Simulation summary

formula; system; method; remark; result
gaseous RhOF; name: fluorooxorhodium; ωB97X-D3(BJ); -; "stockholder (Hirshfeld) charge on Rh 0.72 e; stockholder (Hirshfeld) charge on O -0.32 e; stockholder (Hirshfeld) charge on F -0.40 e; Hirshfeld spin on Rh 1.09; Hirshfeld spin on O 0.79; Hirshfeld spin on F 0.13"
gaseous Rh(C5Me5)(C2H4)⁻; doublet, anion of: (ethylene)(pentamethylcyclopentadienyl)rhodium; ωB97X-D3(BJ); -; "stockholder (Hirshfeld) charge on Rh 0.19 e; Hirshfeld charge on the pentamethylcyclopentadienyl ligand -0.66 e; q_Hirshfeld(C2H4) -0.53 e; Hirshfeld spin on Rh 0.78; Hirshfeld spin population on the pentamethylcyclopentadienyl ligand 0.18; Hirshfeld spin population on the ethylene ligand 0.03"
gaseous RhH(OAc)2⁻; doublet, anion of: bis(acetato)hydridorhodium; ωB97X-D3(BJ); -; "stockholder (Hirshfeld) charge on Rh 0.27 e; Hirshfeld charge of the lone H atom attached to the central Rh atom -0.14 e; least positive Hirshfeld charge on one acetato ligand -0.58 e; most positive Hirshfeld charge on one acetato ligand -0.55 e; Hirshfeld spin on Rh 0.94; Hirshfeld spin density on the terminal H of the central Rh atom 0.00"
gaseous RhH(CO)⁺; doublet, cation of: carbonylhydridorhodium; ωB97X-D3(BJ); -; "stockholder (Hirshfeld) charge on Rh 0.75 e; stockholder (Hirshfeld) charge on H 0.04 e; Hirshfeld charge on the CO ligand 0.21 e; Hirshfeld spin on Rh 0.98; Hirshfeld spin on H -0.01; spin population (Hirshfeld) of coordinated CO 0.03"
gaseous Rh(iPr-amd)⁺; doublet, cation of: (N,N'-diisopropylacetamidinato)rhodium; ωB97X-D3(BJ); -; "stockholder (Hirshfeld) charge on Rh 0.53 e; Hirshfeld charge on the N,N'-diisopropylacetamidinato ligand 0.47 e; Hirshfeld spin on Rh 0.70; Hirshfeld spin population on the N,N'-diisopropylacetamidinato ligand 0.30"
gaseous RhOF⁻; quartet, anion of: fluorooxorhodium; ωB97X-D3(BJ); -; "stockholder (Hirshfeld) charge on Rh 0.07 e; stockholder (Hirshfeld) charge on O -0.56 e; stockholder (Hirshfeld) charge on F -0.51 e; Hirshfeld spin on Rh 2.17; Hirshfeld spin on O 0.73; Hirshfeld spin on F 0.09"
gaseous RhH(CO)4⁻; doublet, rearranged, anion of: tetracarbonylhydridorhodium; ωB97X-D3(BJ); -; "stockholder (Hirshfeld) charge on Rh 0.07 e; stockholder (Hirshfeld) charge on H 0.00 e; Hirshfeld spin on Rh 0.21; Hirshfeld spin on H 0.03"
gaseous RhF⁻; quartet, anion of: rhodium monofluoride; ωB97X-D3(BJ); a ground state's spin is unsure; "stockholder (Hirshfeld) charge on Rh -0.47 e; stockholder (Hirshfeld) charge on F -0.53 e; Hirshfeld spin on Rh 2.89; Hirshfeld spin on F 0.11"
gaseous Rh(acac)(chd)⁻; doublet, anion of: (acetylacetonato)(1,3-cyclohexadiene)rhodium; ωB97X-D3(BJ); -; "stockholder (Hirshfeld) charge on Rh 0.25 e; acac ligand charge (Hirshfeld) -0.57 e; Hirshfeld charge on the 1,3-cyclohexadiene ligand -0.68 e; Hirshfeld spin on Rh 0.66; Hirshfeld spin population on the acetylacetonato ligand 0.05; Hirshfeld spin population on the 1,3-cyclohexadiene ligand 0.29"
gaseous RhCp(CNMe)⁻; doublet, anion of: (cyclopentadienyl)(methyl isocyanide)rhodium; ωB97X-D3(BJ); -; "stockholder (Hirshfeld) charge on Rh 0.04 e; Hirshfeld fragment charge of Cp -0.60 e; Hirshfeld charge on the methyl isocyanide ligand -0.44 e; Hirshfeld spin on Rh 0.80; Hirshfeld spin population of the cyclopentadienyl (Cp) group 0.14; Hirshfeld spin population on the methyl isocyanide ligand 0.06"
gaseous RhCp(CO)(PH3)⁻; doublet, anion of: carbonyl(cyclopentadienyl)(phosphine)rhodium; ωB97X-D3(BJ); -; "stockholder (Hirshfeld) charge on Rh 0.07 e; Hirshfeld fragment charge of Cp -0.62 e; Hirshfeld charge on the CO ligand -0.35 e; Hirshfeld charge on PH3 -0.10 e; Hirshfeld spin on Rh 0.54; Hirshfeld spin population of the cyclopentadienyl (Cp) group 0.19"
gaseous Rh(CO)(CNMe)⁺; singlet, cation of: carbonyl(methyl isocyanide)rhodium; ωB97X-D3(BJ); a ground state's spin is unsure; "stockholder (Hirshfeld) charge on Rh 0.54 e; Hirshfeld charge on the CO ligand 0.12 e; Hirshfeld charge on the methyl isocyanide ligand 0.34 e"
gaseous Rh(hfac)(C2H4)2; name: bis(ethylene)(hexafluoroacetylacetonato)rhodium; ωB97X-D3(BJ); -; "stockholder (Hirshfeld) charge on Rh 0.36 e; Hirshfeld charge on the hexafluoroacetylacetonato ligand -0.32 e; Hirshfeld charge on each ethylene ligand -0.02 e"
gaseous RhOI⁻; quartet, anion of: iodooxorhodium; ωB97X-D3(BJ); -; "stockholder (Hirshfeld) charge on Rh 0.05 e; stockholder (Hirshfeld) charge on O -0.51 e; stockholder (Hirshfeld) charge on I -0.54 e; Hirshfeld spin on Rh 2.06; Hirshfeld spin on O 0.83; Hirshfeld spin on I 0.11"
gaseous Rh(SiH3)⁻; doublet, anion of: (silyl)rhodium; ωB97X-D3(BJ); -; "stockholder (Hirshfeld) charge on Rh -0.45 e; total charge of the silyl moiety in the Hirshfeld scheme -0.55 e; Hirshfeld spin on Rh 1.00; sum of Hirshfeld atomic spin populations over the silyl ligand 0.00"
gaseous Rh(acac)2⁺; singlet, cation of: bis(acetylacetonato)rhodium; ωB97X-D3(BJ); a ground state's spin is unsure; "stockholder (Hirshfeld) charge on Rh 0.74 e; Hirshfeld charge on each acetylacetonato ligand 0.13 e"